a-InGaZnO4 cooled at a rate of 3 × 10¹² K/s, O atom (of a hydroxyl; neighbours Zn at 1.97 Å (which has 4 O), Zn at 2.05 Å (4 O), In at 2.23 Å (6 O); H at 0.988 Å; 0.99 Å from the defect) at interstitial H (charge +1; as a hydroxyl; nearest metals In at 2.3 Å, Zn at 2.4 Å, Zn at 2.4 Å, Ga at 2.7 Å and In at 2.8 Å)
functional: DFT-r2SCAN
remark: such values missed their lab check; a learned potential made the glass; includes a lasting rearrangement of the glass
¹⁷O quadrupolar coupling constant C_Q: -4.45 MHz
electric field gradient asymmetry parameter: 0.18

a-InGaO (In:Ga = 1:2), O atom (bonded to 3 Ga; 3.70 Å from the defect) at an O vacancy holding two H (charge +2; as one H on metal and a hydroxyl; the missing O was bonded to 4 Ga; nearest metals Ga at 1.8 Å, Ga at 2.0 Å, Ga at 2.2 Å, Ga at 2.2 Å and Ga at 3.3 Å)
functional: LAK on r²SCAN geometries
remark: such values missed their lab check; a learned potential made the glass
¹⁷O quadrupolar coupling constant C_Q: 4.05 MHz